Task: estimate the GGA-PBEsol result for CdMg4S4Se (I-4m2) (-3% (110) biaxial strain).
Answer: total energy per atom referenced to zero strain 6.833 meV/atom and average in-plane stress (tensile positive) -1.604 GPa